First-principles data

AgF$_9$K$_3$Na$_2$ (C2/m)
functional: DFT (r2SCAN)
average Bader charge of K: 0.90 e
average Bader charge of Na: 0.89 e
average Bader charge of Ag: 1.73 e
average Bader charge of F: -0.69 e

EuPdPt (Imma)
functional: DFT (r2SCAN)
μ_0M_s: 1.41 T
spin polarization at the Fermi level: 56 %

Ag4AuZn5 (P4/mmm)
functional: DFT (r2SCAN)
L*: 84
CIELAB red-green coordinate a*: 12
CIELAB b*: 5
CIELAB chroma: 13

Mg5Zn4 (C2/m)
functional: DFT (r2SCAN)
hyperbolic spectral bandwidth Δ(ħω): 0.00 eV
avg. Im ε$_{inter}$ for λ from 800 to 2500 nm: 55